Computed values

With r2SCAN+rVV10, we obtain for the band of the N-H stretch of hydrogen-bonded NH2 bonded to Ga (one mode per cell) at the reacting site after the step N-H* + SiMe3(NMe2) → N-SiMe3* + HNMe2 on (NH₂ + H)/GaN(10-10) at full coverage (one NH₂ atop each surface Ga, one H atop each surface N) (supercell cross-section 1.0 nm²) (remark: not checked against measurements; the product may have lower forms) an infrared intensity (per cell, field normal to the surface) of 0.2 km/mol.
With BEEF-vdW on rescaled rev-vdW-DF2 geometries, we obtain for Mo_Ti in TiSi(210) (Si/Ti-terminated, site depth 0.4 Å) (setting with a > c > b) (remark: the same calculation in rev-vdW-DF2 missed its lab check on pure metals) a substitution energy (Mo taken from solid Mo, Ti returned to solid Ti) of 0.68 eV and a segregation energy (from the like site 5.1 Å deep, negative if this site is favored) of -0.17 eV.
With PBEsol ΔSCF on r2SCAN geometries, we obtain for an O atom (bonded to 2 Hf at 2.08 Å and 2 Mo at 2.27 to 2.41 Å; 2.4 Å from the defect's centre; 1.9 Å into the monoclinic HfO2(010) from the electrode's outer plane) at an O vacancy (4.3 Å into the monoclinic HfO2(010) from the electrode's outer plane) in a stack of Mo(110)–monoclinic HfO₂(010)–Mo(110) junction with O added at an areal density of 5.6 nm⁻² (remark: atoms' shifts narrowly missed their lab check; one small model of the interface; a lower structure may be missing; the oxide's binding energies are probably too high) a core-level O 1s binding energy (from the Fermi level, calibrated to one measured line) of 531.01 eV.
Calculations on the band of the antisymmetric C-H stretch of CH3 bonded to C (4 modes per cell) at the reacting site after the step Ru(dmbd)(CO)3 → Ru(dmbd)(CO)2* + CO (dmbd = 2,3-dimethylbutadiene) on (0001) face of beta-Si₃N₄ carrying 6.0 NH₂ sites and 6.0 NH sites per nm² (supercell cross-section 1.5 nm²) with DFT (PBEsol) (remark: not checked against measurements; the product may have lower forms) yield an infrared intensity (per cell, field normal to the surface) of 7.6 km/mol.
With DFT (PBEsol), we obtain for interstitial F at the metastable form of the Σ5 (310)[001] symmetric tilt grain boundary in θ-CuAl2 (one solute atom per 0.91 nm²) (remark: not checked against measurements) a Rice-Wang change in the work of separation per solute atom (negative if embrittling) (solute at its most stable site on either fracture surface) of -0.91 eV.
Calculations on Si on Sb's site next to interstitial H in zinc-blende GaSb in F-43m (charge 0, C3v symmetry) with HSE06 at r2SCAN's lattice yield a bond length H-Si (at the defect, 64-site cell, one k-point) of 1.557 Å.
Calculations on an O atom (bonded to 2 Ga and 1 Zn; 2.69 Å from the defect) at an O vacancy (charge 0; the missing O was bonded to 3 Ga; nearest metals Ga at 1.3 Å, Ga at 1.8 Å, Ga at 2.9 Å, Zn at 3.4 Å and Ga at 3.5 Å) in amorphous Ga-Zn-O with Ga:Zn = 2:1 with DFT (r2SCAN) (remark: such values missed their lab check; a learned potential made the glass; includes a lasting rearrangement of the glass; the sign means little, as η is near 1) yield a quadrupole coupling C_Q of ¹⁷O of -5.00 MHz and a field-gradient asymmetry η of 0.91.
Calculations on an intermediate of the gas-phase ligand exchange Rh(MeCp)(chd) + Al(CH3)3 → Rh(CH3)(chd) + Al(MeCp)(CH3)2 (singlet, with both the old and the new bonds; chd: 1,3-cyclohexadiene) with PW6B95-D3(BJ)//ωB97X-D3(BJ) (remark: not checked against measurements) yield an enthalpy at 298 K relative to the separated reactants of 23.2 kJ/mol.
With rev-vdW-DF2, we obtain for 4-atom Nb cluster on CH₃-covered Si(111) with full coverage of one CH₃ on each top-layer Si atom (best structure from the search, no reaction with the substrate) (remark: the same calculation in r2SCAN+rVV10 missed its lab check; rests on an intact structure that is metastable against reacting with the surface; the program warned about an electronic state) a binding energy per atom against free atoms (positive if bound) of 4.04 eV.
Calculations on the gas-phase dissociative ionization e⁻ + Cr(CO)4(SMe2) → Cr(CO)4 + Me2S⁺ + 2 e⁻ with r2SCAN-D4//ωB97X-D3(BJ) (remark: not checked against measurements) yield a thermochemical threshold energy at 0 K of 10.00 eV.
Calculations on C on N's site next to Zr on Al's site in wurtzite AlN in P63mc (charge 0) with DFT (r2SCAN) (remark: such values missed their lab check) yield an initial-state N 1s binding-energy shift from the perfect crystal (mean over 3 atoms 2.5 Å from the defect's centre) of 0.09 eV, an initial-state N 1s binding-energy shift from the perfect crystal (mean over 3 atoms 3.9 Å from the defect's centre, the 3rd highest in value of 3 sorts there) of -0.17 eV, an initial-state N 1s binding-energy shift from the perfect crystal (mean over 2 atoms 3.9 Å from the defect's centre, the 2nd highest in value of 3 sorts there) of 0.18 eV and an initial-state N 1s binding-energy shift from the perfect crystal (one atom 3.9 Å from the defect's centre, the highest in value of 3 sorts there) of 0.48 eV.
With ωB97M-V//r2SCAN+rVV10, we obtain for the reaction Hf(OCH3)* + F* + CH3OH(g) → Hf(OCH3)2* + HF(g) at a top Hf atom (originally bonded to 6 F) on (-111) facet of HfF₄ (1.78 nm^2 surface supercell) (remark: not checked against measurements; a state may be metastable) a reaction energy of the ligand's uptake of 0.22 eV.
With RPBE on r2SCAN geometries, we obtain for dissolved Zn in Pd2Si in P-62m (rich limits set by the pure elements or spontaneous vacancies, ignoring other compounds) (remark: not checked against measurements; this route is in doubt) an equilibrium activation energy of diffusion as an interstitial, from its most stable site (Pd-rich) of 4.65 eV and an equilibrium activation energy of diffusion as an interstitial, from its most stable site (Si-rich) of 3.37 eV.
Calculations on extra O atom at an interstitial site near the amorphous HfO₂/amorphous Al₂O₃ interface (0.9 Å from interface 2 in a-Al₂O₃, bonded to 2 O for q = +2 and to 2 Al + 2 Hf for q = -2) with TASK (remark: one site in one model; one charge is only metastable; the glass itself may hold the carrier; the defect moves or rebonds away from this site; not converged with the cell's size; its depth differs with its charge; the same calculation in HSE06 missed its lab check) yield a transition level above valence band of amorphous HfO2 (+2/0) of 0.27 eV and a transition level above valence band of amorphous HfO2 (+1/0) of 0.16 eV.
Calculations on the gas-phase reaction Ag(hfac)(CNMe) → Ag(hfac) + CNMe (CNMe: methyl isocyanide, hfac: hexafluoroacetylacetonato) with a collision-limit estimate on ωB97M-V//PBE0-D3(BJ) (remark: not checked against measurements) yield a log10 of an upper bound on the high-pressure rate constant in s⁻¹ (200 °C) of 2.6.
With r2SCAN+rVV10, we obtain for the band of the skeletal bend at CH bonded to two C and Ru (mixed with the antisymmetric Ru-C stretch of CH bonded to two C and Ru; the lower in wavenumber of 2 such; 2 modes per cell) at the reacting site after the step RuCp2 → Ru(C5H5)* + C5H5* on bare Ir(111) (1.0 nm² cell) (remark: not checked against measurements; the product may have lower forms) an infrared intensity (per cell, field normal to the surface) of 0.1 km/mol.
With r2SCAN with half a core hole, we obtain for an O atom (of a hydroxyl; neighbours Zn at 1.99 Å (which has 4 O), In at 2.17 Å (6 O), Ga at 2.27 Å (5 O); H at 0.982 Å; 0.98 Å from the defect) at interstitial H (charge +1; as a hydroxyl; nearest metals Zn at 2.3 Å, Ga at 2.6 Å, Ga at 2.7 Å, In at 2.9 Å and Zn at 2.9 Å) in a-InGaZnO (In:Ga:Zn = 1:1:4) (1 eV broadening, energies calibrated against the measured ZnO peak) (remark: such values missed their lab check; a learned potential made the glass) an onset of the O K-edge absorption (where the cross-section reaches 0.25 Mb) of 533.72 eV, a centroid of the O K-edge absorption (over 528 to 548 eV) of 540.13 eV, a peak energy of the O K-edge absorption (1st of 2 peaks) of 536.0 eV and a peak energy of the O K-edge absorption (2nd of 2 peaks) of 540.5 eV.
Calculations on Fe incorporated on the Ti sublattice in rutile (titania) (overall spin moment 4 μB when the defect charge is +2, 3 μB when it is +1) with HISS (remark: one charge is never the lowest (negative U); the spin is unsure; a lower electronic state was found; the carrier changes its orbital on the way; depends on the cell's size; such barriers missed their lab check, and real ones can be far lower) yield a Marcus capture barrier (electron capture at charge +2) of 0.99 eV.
With rev-vdW-DF2 on r2SCAN+rVV10 geometries, we obtain for the reaction Si-O + CH3OH → Si-OCH3 + H-O of one molecule with one Si-O bond in porous organosilicate glass (SiCOH) with two methyl groups to three Si (modelled as Si27C18O45H54) (lowest found in a search over such bonds) (remark: barely checked against measurements; the glass is a bond-switching model; probably about 0.2 eV too low, to judge by coupled cluster on molecules) a transition-state energy (relative to the free gas and the empty glass) of 0.69 eV.
Calculations on the aqueous oxidation of the Si-H bond of Si(SiH3)2(OH)-H (a cluster model of silicon) by H2SO5 (3 further explicit waters, etchant at 1 mol/L, its parts already together, multistep oxidation) with ωB97M-V/SMD//B3LYP-D4 (remark: this method missed its lab check) yield a Gibbs energy of the reactant complex relative to the separated reactants (25 °C) of 17.6 kJ/mol, a Gibbs energy of the first transition state relative to the separated reactants (Si-O forms and 2 H transfers, 25 °C) of 59.8 kJ/mol, a Gibbs energy of the intermediate relative to the separated reactants (adduct, 25 °C) of 36.5 kJ/mol, a Gibbs energy of the second transition state relative to the separated reactants (H-O forms, Si-H breaks, O-O breaks and 2 H transfers, 25 °C) of 119.4 kJ/mol and a Gibbs energy of the product complex relative to the separated reactants (25 °C) of -427.5 kJ/mol.
Calculations on interstitial Cu next to Sc incorporated on the Hf sublattice in baddeleyite-type hafnia (overall spin moment 0 μB when the defect charge is +2, 1 μB when it is +1) with DD-r2SCAN (remark: the host also self-traps holes; such values missed their lab check) yield a vertical emission energy if radiative (hole capture at charge +1) of 0.13 eV and a vertical photoionization energy (hole release from charge +2) of 2.35 eV.
Calculations on F bound to the B vacancy in ZrB₂ (zirconium diboride) in P6/mmm (F neighbouring 3 Zr and 4 B, vacancy creation included, F from HF precursor giving off H₂, B removed to its elemental phase) with r2SCAN+rVV10 on rescaled r2SCAN geometries (remark: not checked against measurements) yield a solution energy (without zero-point energy) of 5.30 eV and a solution energy (with zero-point energy from r2SCAN) of 5.27 eV.
Calculations on the reaction Sn* + F* + Zn(C2H5)2(g) → Sn(C2H5)* + ZnF(C2H5)(g) at a top Sn atom (originally bonded to 5 O and 1 F) on fluorinated rutile SnO2(110), with 9.3 F per nm² (1.29 nm² cell) with RPBE//r2SCAN+rVV10 (remark: not checked against measurements; a state may be metastable; sensitive to the slab's thickness) yield a reaction energy of the ligand's uptake of -0.61 eV.
Calculations on an O atom (bonded to 3 Ga at 1.92 to 2.00 Å) in amorphous In-Ga oxide (In:Ga = 2:1) (defect-free, quenched sample 6) with HSE06 on r2SCAN geometries (remark: such values missed their lab check; a learned potential made the glass; the sign means little, as η is near 1) yield a quadrupole coupling C_Q of ¹⁷O of -2.21 MHz.
Calculations on the product complex of the gas-phase protolysis Mo((CH3)3CN)2(N(CH3)2)2 + HI → Mo((CH3)3CN)2(N(CH3)2)I + HN(CH3)2 (multiplicity = 1) with PW6B95-D3(BJ)//ωB97X-D3(BJ) (remark: not checked against measurements) yield an enthalpy at 298 K relative to the separated reactants of -139.6 kJ/mol.
With r2SCAN+rVV10, we obtain for a bilayer of α-In2Se3-type Al2Se3 (fourfold side down) on α-In2Se3-type Al2Se3 (fourfold side up) sliding from AcBbA BaAcB to AcBbA CbBaC stacking (sites lettered from the bottom, anions in capitals) (remark: not checked against measurements; a change to the β form may be easier than sliding) a sliding barrier (out of AcBbA CbBaC stacking) of 13.35 meV per unit cell, a sliding barrier per area (out of AcBbA CbBaC stacking) of 1.097 meV/Å² and a sliding barrier (out of AcBbA BaAcB stacking) of 12.66 meV per unit cell.
Calculations on a Ga atom (bonded to 5 O; 3.33 Å from the defect) at interstitial H (charge -1; as H on metal; nearest metals Ga at 1.9 Å, Ga at 2.0 Å, In at 2.0 Å, Zn at 2.6 Å and In at 3.3 Å) in a-InGaZnO (In:Ga:Zn = 2:3:1) with HSE06 on r2SCAN geometries (remark: such values missed their lab check; a learned potential made the glass; usually not the lowest form at this charge) yield a quadrupole coupling C_Q of ⁷¹Ga of 14.3 MHz.
With r2SCAN+rVV10, we obtain for supported Ag_2 on the bare CoSi₂(111) surface terminated by the Si-Co-Si trilayer (best structure from the search, no reaction with the substrate) (remark: this method missed its lab check) a binding energy per atom against isolated adatoms (positive if bound) of -0.30 eV, an energy to detach one atom as an isolated adatom of -0.60 eV, an energy per atom relative to the bulk metal of 0.03 eV and a binding energy per atom against free atoms (positive if bound) of 3.14 eV.
Calculations on a Ga-on-As antisite defect next to B incorporated on the Ga sublattice in GaAs (gallium(III) arsenide) (charge -1, spin 1/2, about Cs symmetry, nucleus: Ga with 1 Ga at 2.43 Å and 3 As at 2.48 to 2.50 Å, 2.43 Å from the atom with the most spin) with hybrid DFT (HSE06) (remark: rough, as it's sensitive to the k-mesh; the isotropic part lacks core polarization) yield an isotropic ⁶⁹Ga hyperfine coupling a of -62.5 MHz and an axial ⁶⁹Ga hyperfine coupling b (A∥ = a + 2b) of 0.35 MHz.
With optB86b-vdW on r2SCAN geometries, we obtain for vacancy-assisted Sn migration in MoP (molybdenum phosphide) in P-6m2 (P-site substitutional–vacancy pair, vacancy also on the P site) (remark: not checked against measurements; activation energies built on it missed their lab check) a migration barrier (within the (001) plane) of 2.13 eV, a upper bound on the migration barrier (in all three dimensions) of 3.97 eV and a top of the highest hop in which the guest moves (above the lowest guest-vacancy pair) of 2.13 eV.
With hybrid DFT (HSE06), we obtain for Mo on Al's site in α-Al2O3 in R-3c (net spin 2 μB at charge -1 and 1 μB at charge -2) (remark: such values missed their lab check) a relaxation energy (charge -1, from the geometry of charge -2) of 1.21 eV, a Huang Rhys factor (charge -1, from the geometry of charge -2) of 19, an effective phonon energy (charge -1, along the -1/-2 configuration coordinate) of 54 meV, a relaxation energy (charge -2, from the geometry of charge -1) of 1.12 eV, a Huang Rhys factor (charge -2, from the geometry of charge -1) of 18 and an effective phonon energy (charge -2, along the -1/-2 configuration coordinate) of 52 meV.
With PBEsol on r2SCAN geometries, we obtain for Ge_i in amorphous Ti₃₇Al₂₇C₃₆ (atom relaxed after insertion at the largest voids, unweighted mean over sites) (remark: the same calculation in r2SCAN missed its lab check; a learned potential made the glass; other atoms move most in some hops; an estimate, as the glass settled further at some sites; single hops understate the barrier to diffusion) a solution energy at the easiest hop's saddle (against bulk Ge) of 1.33 eV.